First-principles data

| Crystal | Space group | Method | Remark | Result |
|---|---|---|---|---|
| Tl3SeO3F3 | R3m | AK13 | - | calculated band gap 2.33 eV |
| CaPbTeO6 | P312 | MACE-MPA-0 (machine-learned potential) | without LO-TO splitting | highest zone-center phonon 629 cm⁻¹ |